Computed values

## TiPt2S2Se4 (P3m1, no. 156), pressure: 1 GPa
GFN1-xTB (tight binding) results
remark: doubtful: it relaxed to a cell whose proportions differ from the given one's by over 8%
electronic density of states near the Fermi level (within about 0.2 eV): 1.181 states/eV per atom

## BaCaSnBiO6 (F-43m, no. 216), at the lattice parameters of BaSrSnBiO6
DFT (PBEsol) results
electronic density of states near the Fermi level (within about 0.2 eV): 0.108 states/eV per atom

## PdAu6Sn (I4/mmm, no. 139), at the lattice parameters of PdAu6Ga
r2SCAN+D3(BJ)-ATM results
electronic density of states near the Fermi level (within about 0.2 eV): 0.230 states/eV per atom

## Ni3Co3Ga2 (Pmmm, no. 47)
optB88-vdW results
electronic density of states near the Fermi level (within about 0.2 eV): 1.117 states/eV per atom
spin polarization around the Fermi energy: -64.46 %
largest atomic spin magnetic moment: 1.377 μB

## W3Pd2 (I4/mmm, no. 139), +3% isotropic strain within the (110) plane
TM results
electronic density of states near the Fermi level (within about 0.2 eV): 0.762 states/eV per atom

## Mn5Ru (Amm2, no. 38)
vdW-DF2 results
electronic density of states near the Fermi level (within about 0.2 eV): 1.465 states/eV per atom

## Mo2S3 (P21/m), +1.5% uniaxial strain along [010], other dimensions held
GFN1-xTB (tight binding) results
remark: doubtful: it relaxed to a cell whose proportions differ from the given one's by over 8%
electronic density of states near the Fermi level (within about 0.2 eV): 0.264 states/eV per atom
strain energy Es: 1.456 meV per atom
longitudinal stress in uniaxial tension (+) or compression (−): 1.909 GPa

## AuNiP (P4/nmm, no. 129)
HSEsol results
electronic density of states near the Fermi level (within about 0.2 eV): 0.496 states/eV per atom

## SrPd2Pb2 (P4/nmm, no. 129)
HSE06 hybrid DFT results
electronic density of states near the Fermi level (within about 0.2 eV): 0.455 states/eV per atom

## Pt8Ni (I4/mmm, no. 139)
DFT (PBEsol) results
electronic density of states near the Fermi level (within about 0.2 eV): 1.599 states/eV per atom
spin polarization around the Fermi energy: -27.89 %
G_Hill: 83.03 GPa
modulus of elasticity (Hill average): 226.7 GPa
elastic stiffness constant C11: 401.0 GPa
elastic stiffness constant C12: 198.6 GPa

## ordered CdSe0.5Te0.5 (Pmmn, no. 59)
MGGAC results
electronic density of states near the Fermi level (within about 0.2 eV): 0.084 states/eV per atom

## L12 PdCu3 (Pm-3m)
WC results
remark: doubtful: the k-mesh, or the interpolation on it, may be too coarse
electronic density of states near the Fermi level (within about 0.2 eV): 0.374 states/eV per atom
average band velocity magnitude at EF: 7.006 10⁵ m/s